Task: estimate the LDA (VWN) result for a (110) slab of MnSb4 (roughly 8 angstroms thick).
Answer: calculated energy band gap 0.00 eV

Q: What does PBEsol give for Al2B4P5N (space group Cm, monoclinic) (remark: doubtful: it includes the strain energy of another functional's geometry)?
A: The formation enthalpy is -0.42 eV atom⁻¹.